Simulation summary

HSE06//r2SCAN+rVV10 run on initially clean amorphous HfO2 with 10.0 O atoms per nm² replaced by S, reaction O(surface) + H2S(g) → S(surface) + H2O(g), surface unit cell of 1.20 nm² (remark: not checked against measurements; a rebuilt layer, which a real surface needn't reach; one patch of a glass that a learned potential made; the slab may be too thin) finished: avg. reaction energy, zero to current coverage = 0.47 eV, incremental reaction energy, averaged from 7.5 per nm² up to this coverage = 0.87 eV
rev-vdW-DF2//r2SCAN+rVV10 run on initially clean Al(110) after adsorption of 26.7 H atoms per nm², reaction H(g) → H(surface), surface unit cell of 0.90 nm² (remark: r2SCAN+rVV10 missed its lab check; a rebuilt layer, which a real surface needn't reach) finished: avg. reaction energy, zero to current coverage = -2.45 eV
r2SCAN+rVV10 run on initially bare AlN(10-10), after adsorbing 4.3 HCl per nm², reaction HCl(g) → HCl(surface, split or whole), 0.93 nm² cell (remark: not checked against measurements) finished: avg. reaction energy, zero to current coverage = -3.58 eV, incremental reaction energy, averaged from 3.2 per nm² up to this coverage = -3.65 eV
HSE06//r2SCAN+rVV10 run on Si(111), with one H on each top Si atom, after replacing 0.9 H per nm² by I, reaction H(surface) + 1/2 I2(g) → I(surface) + 1/2 H2(g), 1.15 nm² cell (remark: r2SCAN+rVV10 missed its lab check on metals) finished: avg. reaction energy, zero to current coverage = -0.83 eV
(RPA+rSE)@PBEsol//r2SCAN+rVV10 run on hydroxylated α-Al2O3(0001) with 15.3 bridging OH/nm², after adsorption of 1.5 HCl/nm², reaction HCl(g) → HCl(surface, split or whole), surface unit cell of 1.37 nm² (remark: not checked against measurements) finished: avg. reaction energy, zero to current coverage = -0.72 eV
rev-vdW-DF2//r2SCAN+rVV10 run on initially clean Cu(110) after adsorption of 16.7 Br atoms per nm², reaction 1/2 Br2(g) → Br(surface), surface unit cell of 0.72 nm² (remark: r2SCAN+rVV10 missed its lab check; a rebuilt layer, which a real surface needn't reach) finished: avg. reaction energy, zero to current coverage = -1.25 eV, incremental reaction energy, averaged from 11.2 per nm² up to this coverage = -0.78 eV